Computed values

When tetragonal AgGaSn2 (P4/mmm, #123) is calculated with PBEsol, the bulk modulus B is 62 GPa. When tetragonal Cs2TeCl4Br2(100) surface (I4/mmm, #139) (11.3 Å thick film) is calculated with HSE06, the calculated lowest direct bandgap is 3.343 eV. When trigonal CsGeSbBr6 (P312, #149) is calculated with r2SCAN, the calculated lowest direct bandgap is 3.051 eV. When a neutral O vacancy (site 2 of 2) in Pb2HfRuO6 (I4/m) (30-atom cell) is calculated with PBEsol, the density of states within about 0.4 eV of the Fermi energy is 0.365 states/eV per atom, the spin polarization P close to the Fermi level is -62.39 %, the total spin moment per cell is 6 Bohr magnetons and the max. atomic spin moment ms is 1.358 Bohr magnetons.